Computed values

Q: What does harmonic transition-state theory on RPBE//rev-vdW-DF2 give for SiCl$_3$F* → SiCl$_2$F* + Cl* on the Si-terminated tetragonal WSi$_2$(112) surface (remark: DFT didn't follow the whole path; the saddle is mainly another motion than the bond's breaking)?
A: The log₁₀(k_−1/s⁻¹), reverse step, per site with θ = 1 for each reacting adsorbate, T = 300 °C is -5.3 and the common logarithm of the reaction probability per molecule striking the surface from the gas at 300 °C is -11.9.

Q: What does harmonic transition-state theory on r2SCAN+rVV10//rev-vdW-DF2 give for hydrogen loss from adsorbed CH$_2$N (CH$_2$N* → HCN* + H*) on the Si/Ti-terminated C54-TiSi$_2$(131) slab with bulk axes a < b < c (remark: the same calculation in rev-vdW-DF2 missed its lab check on barriers; the surface itself rearranges)?
A: The log₁₀(k_−1/s⁻¹), reverse step, per site with θ = 1 for each reacting adsorbate, T = 300 °C is 9.0.

Q: What does harmonic transition-state theory on r2SCAN+rVV10//rev-vdW-DF2 give for the reaction Co(iPr-dad)2* → Co(CH3CH(CH3)NCHCNCH(CH3)CH3)(iPr-dad)* + H* on Si-terminated CoSi2(111) (iPr-dad: 1,4-diisopropyl-1,4-diazabutadiene) (remark: the same calculation in rev-vdW-DF2 missed its lab check on barriers; close to its periodic image, so may depend on the cell's size)?
A: The log₁₀(k_−1/s⁻¹), reverse step, per site with θ = 1 for each reacting adsorbate, T = 300 °C is -17.1.

Task: estimate the harmonic transition-state theory on RPBE//rev-vdW-DF2 result for the surface reaction SiBr$_3$N(CH$_3$)$_2$_ads → N(CH$_3$)$_2$_ads + SiBr$_3$_ads on TaSi$_2$(10-12), Si termination.
Answer: log₁₀(k_−1/s⁻¹), reverse step, per site with θ = 1 for each reacting adsorbate, T = 300 °C -3.8 and common logarithm of the reaction probability per molecule striking the surface from the gas at 300 °C -20.7

Q: What does harmonic transition-state theory on r2SCAN+rVV10//rev-vdW-DF2 give for MoOBr$_4$(a) → MoOBr$_3$(a) + Br(a) on the Mo(111) facet (remark: the same calculation in rev-vdW-DF2 missed its lab check on barriers; no saddle, as the path falls straight to the products; a reactant or product has no intact minimum; further bonds break past the saddle)?
A: The log₁₀(k_−1/s⁻¹), reverse step, per site with θ = 1 for each reacting adsorbate, T = 300 °C is 9.4.

Q: What does harmonic transition-state theory on RPBE//rev-vdW-DF2 give for I loss from SiClI$_3$* to give SiClI$_2$* and I* on the Si-terminated (10-11) facet of hexagonal-phase MoSi$_2$ (remark: the surface itself rearranges; the saddle has no imaginary mode on a rigid slab)?
A: The log₁₀(k_−1/s⁻¹), reverse step, per site with θ = 1 for each reacting adsorbate, T = 300 °C is 2.6.

Task: estimate the harmonic transition-state theory on RPBE//rev-vdW-DF2 result for the reaction Ni(CH2CHCH2)(Cp)* → Ni(cyclo[CCHCHCHCH])(CH2CHCH2)* + H* on Al/Ni-terminated NiAl(110).
Answer: log₁₀(k_−1/s⁻¹), reverse step, per site with θ = 1 for each reacting adsorbate, T = 300 °C 2.7 and common logarithm of the reaction probability per molecule striking the surface from the gas at 300 °C -17.1

Task: estimate the harmonic transition-state theory on optB88-vdW//rev-vdW-DF2 result for the reaction of adsorbed Mo(NH)F with adsorbed H to produce adsorbed Mo(NH) and HF on the Mo/N-terminated (001) surface of β-Mo$_2$N (remark: the same calculation in rev-vdW-DF2 missed its lab check on barriers; the program warned about an electronic state; the barrier may be far too high, as the path may not begin at the reactant's lowest pose).
Answer: log₁₀(k_−1/s⁻¹), reverse step, per site with θ = 1 for each reacting adsorbate, T = 300 °C 10.5

Task: estimate the harmonic transition-state theory on r2SCAN+rVV10//rev-vdW-DF2 result for the reaction cyclo[CH(Si)CHCHCHCH]* → (Cp)* + Si* on Sc/Si-terminated ScSi(010) (axes c < a < b) (remark: the same calculation in rev-vdW-DF2 missed its lab check on barriers; the program warned about an electronic state; the saddle has no imaginary mode on a rigid slab).
Answer: log₁₀(k_−1/s⁻¹), reverse step, per site with θ = 1 for each reacting adsorbate, T = 300 °C -3.0

Q: What does harmonic transition-state theory on r2SCAN+rVV10//rev-vdW-DF2 give for the elementary step Al(CH₃)₂Cl* + RuCl₄* → Al(CH₃)₂Cl₂* + RuCl₃* on Al-terminated RuAl(100) (remark: the same calculation in rev-vdW-DF2 missed its lab check on barriers; a bond is so stretched that an adsorbate may be little more than its pieces; close to its periodic image, so may depend on the cell's size; further bonds break past the saddle)?
A: The log₁₀(k_−1/s⁻¹), reverse step, per site with θ = 1 for each reacting adsorbate, T = 300 °C is 6.1.

Q: What does harmonic transition-state theory on optB88-vdW//rev-vdW-DF2 give for the reaction Pt(CH3)2(Cp)* → Pt(CH3)2* + (Cp)* on Si-terminated PtSi(011) (axes b < a < c) (remark: the same calculation in rev-vdW-DF2 missed its lab check on barriers; a pose with a barely broken bond is lower; the barrier may be far too high, as the path may not begin at the reactant's lowest pose)?
A: The log₁₀(k_−1/s⁻¹), reverse step, per site with θ = 1 for each reacting adsorbate, T = 300 °C is 5.4.

Q: What does harmonic transition-state theory on r2SCAN+rVV10//rev-vdW-DF2 give for the reaction Nb(N(CH3)2)* + H* → Nb* + HN(CH3)2* on Si-terminated NbSi2(10-12) (remark: the same calculation in rev-vdW-DF2 missed its lab check on barriers; the surface itself rearranges)?
A: The log₁₀(k_−1/s⁻¹), reverse step, per site with θ = 1 for each reacting adsorbate, T = 300 °C is 3.8.